DFT results

vacuum-separated Hf0.5Zr0.5O2 (100) slab containing 2 cation planes and constructed from the non-centrosymmetric orthorhombic structure (space group Pca2_1), P along c, Hf and Zr ordered on alternate planes, F substituted for 2 O per 26 Å² on each face, 2 F per O removed by r²SCAN+rVV10 (remark: not checked against measurements) => effective coordination number in cation layer 1, counted from the positively polarized surface 6.7, effective coordination number in cation layer 2, counted from the positively polarized surface 6.6
vacuum-separated HfO2 (100) slab containing 6 cation planes and constructed from the non-centrosymmetric orthorhombic structure (space group Pca2_1), bulk P along [001], NH3 surface density of 1 per 25 Å² on each of the two faces by r²SCAN+rVV10 (remark: not checked against measurements; sensitive to the arrangement of H) => cation layer 1 effective coordination number (layers numbered from the higher-vacuum-level side) 6.2, cation layer 2 effective coordination number (layers numbered from the higher-vacuum-level side) 6.6, cation layer 3 effective coordination number (layers numbered from the higher-vacuum-level side) 6.7, cation layer 4 effective coordination number (layers numbered from the higher-vacuum-level side) 6.7, cation layer 5 effective coordination number (layers numbered from the higher-vacuum-level side) 6.3, cation layer 6 effective coordination number (layers numbered from the higher-vacuum-level side) 5.3
vacuum-separated ZrO2 (-101) slab containing 8 cation layers and constructed from the monoclinic structure (space group P21/c), with 1 adsorbed HF per face in a 35 Å² surface unit cell by r²SCAN+rVV10 (remark: not checked against measurements) => effective co-ordination number of cation layer 1, counting inwards from each face and averaging the two 5.6, effective co-ordination number of cation layer 2, counting inwards from each face and averaging the two 6.7, effective co-ordination number of cation layer 3, counting inwards from each face and averaging the two 6.7, effective co-ordination number of cation layer 4, counting inwards from each face and averaging the two 6.7